tetragonal (P42/nmc) HfO2 with Nd on 6.25% of the cation sites and compensating vacancies on 1.56% of the O sites, clamped to the polar phase's (001) plane at 0% biaxial strain, in its own lowest orientation, one quasi-random Hf30Nd2O63 cell by PBEsol (remark: not checked against measurements; the tetragonal cell is distorted, and is tetragonal only on average; 4f levels left out) -> calculated band gap (counting any defect levels) 3.97 eV
monoclinic ZrO2 (P21/c, no. 14), Ge_Zr–Sc_Zr pair, charge 0, spin 1/2, about C1 symmetry, nucleus: O with 1 Ge at 1.86 Å and 1 Zr at 2.17 Å, with the most spin by r2SCAN on HSE06 geometries (remark: a lower, rearranged state exists) -> quadrupole coupling eQVzz/h of ¹⁷O 8.70 MHz, net spin on the atom (in its Voronoi cell) 0.534 electrons
β-Ga2O3 (C2/m, no. 12), In_Ga–Si_Ga pair, charge +1, at a 6-fold site of Ga and a 4-fold site of Ga, C1 symmetry, local vibrational mode: the 2nd highest of 4 by HSE06 at r2SCAN's lattice (remark: its lab check passed, but had no case like this) -> harmonic wavenumber 912 cm-1
Si-substituted GaAlAs2 (P-4m2, 3.12% of Al atoms replaced, dopant density 3.4×10²⁰ cm⁻³), ordered alloy, periodic array of neutral dopants, at the undoped r2SCAN lattice, no spin-orbit coupling by r2SCAN (remark: not checked against measurements) -> Fermi level above the conduction band edge (undoped host with as many electrons in rigid bands) 0.357 eV, density of states at the Fermi level (undoped host with as many electrons in rigid bands) 3.3e+21 per eV per cm³
amorphous In-Ga-Zn oxide (In:Ga:Zn = 5:1:3), In atom (with a share of the trapped electrons; neighbours O at 2.10, 2.17, 2.21 and 2.33 Å; nearest metal In at 2.90 Å; 1.83 Å from the defect) at an O vacancy with one H 2.5 Å away (charge -1; as H on metal; the missing O was bonded to 3 In and 1 Zn; the metals nearest to the vacant site are In at 1.6 Å, In at 1.8 Å, Zn at 2.7 Å, In at 2.7 Å and In at 3.3 Å) by r2SCAN (remark: such values missed their lab check, which had only other elements; a learned potential made the glass; metals trap two of the electrons, and in HSE06 such forms are almost never as stable as charge +1; the sign means little, as η is near 1) -> quadrupole coupling C_Q of ¹¹⁵In -153 MHz, field-gradient asymmetry η 0.95
hydroxylated hexagonal La2O3(0001) surface at a coverage of 10.0 OH nm⁻², C atom (bonded to H and 2 C) of intact adsorbed hexafluoroacetylacetone (enol), coverage 0.83 per nm² by r2SCAN on r2SCAN+rVV10 geometries (remark: one of several forms of this termination; the surface is metastable, as it has a lower form; a bond of the surface opens) -> Bader charge of C (ground state) 0.03 e
zinc-blende InP (F-43m, no. 216), vacancy-assisted diffusion of substitutional hafnium on indium sites, path: the lowest for long-range travel, charge -2 by HSE06 (remark: the same calculation in r2SCAN missed its lab check) -> migration volume (positive if pressure raises the barrier) 0.7 Å³, slope of the migration barrier with tensile biaxial strain in the (001) plane (minimum over orientations) -56 meV/%, slope of the migration barrier with tensile biaxial strain in the (001) plane (maximum over orientations) 73 meV/%, slope of the migration barrier with tensile strain under uniaxial stress along [110] (minimum over orientations) -32 meV/%, slope of the migration barrier with tensile strain under uniaxial stress along [110] (maximum over orientations) 56 meV/%
gaseous Ni(CH2CHCH2)(CH3CH2O) by PBE0-D3(BJ)//ωB97X-D3(BJ) -> energy of the triplet relative to the singlet 29.2 kJ/mol
HCOOH* → HCO* + OH* step on acac-precovered Ru(0001) (2.5 acac nm⁻²), 1.59 nm² cell, acac: acetylacetonate by RPBE//rev-vdW-DF2 (remark: not checked against measurements; an adsorbed state may be short-lived) -> reaction energy (each species adsorbed separately) -0.73 eV
antipolar o-ZrO2 (Pbca) with 3.12% of cation sites occupied by Sc and 3.12% by V, stress-free, one quasi-random Zr30ScVO64 cell by HSE06 on r2SCAN+rVV10 geometries (remark: not checked against measurements) -> calculated band gap (counting any defect levels) 3.14 eV
an O vacancy near the interface of HfSiO4 on Si(001), 0.7 Å into the amorphous HfSiO4 from interface 2, the lower (001) face of Si against HfSiO4, at a site bonded to 2 Hf + 1 Si by r2SCAN (remark: one site in one model; not converged with the cell's size; a lower structure may be missing; the same calculation in HSE06 missed its lab check) -> effective correlation energy U (charge +1) -0.24 eV
HfO2:(Ba,W) in the polar Pca2₁ phase, on 3.12% and 3.12% of cation sites respectively, stress-free, one quasi-random Hf30BaWO64 cell, uniform polarization reversal with the polar and spacer layers swapping roles by PBEsol (remark: not checked against measurements) -> switching barrier 60.8 meV per formula unit, energy of the reversed state relative to the start, with the dopants left in place 0.9 meV per formula unit, spontaneous polarization (half the charge switched along c) 53.0 μC/cm²